hydroxylated α-Al₂O₃(0001) (15.3 bridging OH/nm²), C atom (bonded to 3 H and C; one of 5 alike) of intact adsorbed Nb(OEt)5, surface concentration Γ = 0.73 nm⁻² by r²SCAN+rVV10 → C–H bond length 1.09 Å, C-C bond distance 1.52 Å, z coordinate relative to the highest non-hydrogen atom of the slab without adsorbate 3.3 Å
amorphous HfO₂ with 6.7 OH groups/nm², C atom (in C9H17N2Zr; bonded to 3 H and N; C-N 1.47 Å) of the adsorbed product of the step O-H* + ZrCp(NMe2)3 → O-Zr(C5H5)(NMe2)2* + HNMe2, surface concentration Γ = 0.84 nm⁻² by r²SCAN+rVV10 (remark: one small patch, and a learned potential made the glass; the product may have lower forms) → C–H bond length 1.10 Å, z coordinate relative to the highest non-hydrogen atom of the slab without adsorbate -0.2 Å
F-terminated amorphous SiO₂ (4.1 F nm⁻²), C atom (bonded to 3 H and C; one of 4 alike) of intact adsorbed Hf(NEtMe)4, surface concentration Γ = 0.69 nm⁻² by r²SCAN+rVV10 (remark: one small patch, and a learned potential made the glass; the surface is metastable, as it has a lower form) → C–H bond length 1.09 Å, C-C bond distance 1.53 Å, z coordinate relative to the highest non-hydrogen atom of the slab without adsorbate 5.4 Å